At the PBEsol+D3(BJ) level, a two-dimensional (2D) nanosheet of Ga3 In3 Se4 Te2 (remark: doubtful) shows a valence band maximum below the vacuum level of 5.33 eV.
According to rSCAN, a two-dimensional (2D) nanosheet of Hf3 S4 Se1 Te1 has a valence band maximum below the vacuum level of 6.13 eV.
At the HSE06 hybrid DFT level, a two-dimensional (2D) nanosheet of Br2 Co1 Cr1 S2 (-2% uniaxial strain along the shortest lattice vector) shows a valence band maximum below the vacuum level of 6.65 eV.
At the DFT-LDA level, a two-dimensional (2D) nanosheet of Cd1 Ge5 O6 (remark: doubtful) shows a valence band maximum below the vacuum level of 4.96 eV.
At the HLE17 level, a two-dimensional (2D) nanosheet of Ge2 Se1 Te1 (remark: doubtful) shows a valence band maximum below the vacuum level of 5.41 eV.
At the DFT-LDA level, a sheet of Sn2S3Se shows a valence band maximum below the vacuum level of 6.49 eV.
According to vdW-DF-cx, a two-dimensional (2D) nanosheet of Ge1 O4 Sn1 has a valence band maximum below the vacuum level of 8.58 eV.
According to r2SCAN meta-GGA, a sheet of Sb2S3 has a valence band maximum below the vacuum level of 5.68 eV.
According to MS0, a two-dimensional (2D) nanosheet of Se8 Sn3 Ti1 (uniaxial ΔL/L0 = -0.75% along the in-plane direction orthogonal to a shortest lattice vector) has a valence band maximum below the vacuum level of 5.99 eV.
According to r2SCAN meta-GGA, a two-dimensional (2D) nanosheet of titanium trichloride has a valence band maximum below the vacuum level of 5.70 eV.
At the r2SCAN meta-GGA level, a two-dimensional (2D) nanosheet of Mo1 S1 Se1 (remark: doubtful) shows a valence band maximum below the vacuum level of 6.17 eV.
According to r2SCAN meta-GGA, a two-dimensional (2D) nanosheet of Mo1 S4 W1 has a valence band maximum below the vacuum level of 5.99 eV.
At the r2SCAN meta-GGA level, a two-dimensional (2D) nanosheet of Ge1 Sb4 Se8 Sn1 (remark: doubtful) shows a valence band maximum below the vacuum level of 5.58 eV.
At the r2SCAN meta-GGA level, a sheet of LaI3 shows a valence band maximum below the vacuum level of 6.18 eV.
At the DFT (PBEsol) level, a two-dimensional (2D) nanosheet of copper(II) chloride shows a valence band maximum below the vacuum level of 6.42 eV.
According to rev-vdW-DF2, a two-dimensional (2D) nanosheet of C3NH5Br has a valence band maximum below the vacuum level of 6.75 eV.